Calculated properties

crystal & symmetry & theory & remark & energy of mixing from SnSiO4 and GeSiO4 in the C2 structure [meV/atom] \\
\hline
SnGeSi$_{2}$O$_{8}$ & P1 & r2SCAN & doubtful: it includes the strain energy of another functional's geometry & -6.461 \\